First-principles data

ScRuCuTe in F-43m, no. 216, (111) surface plane; r2SCAN+rVV10; γ_surf: 0.59 J/m^2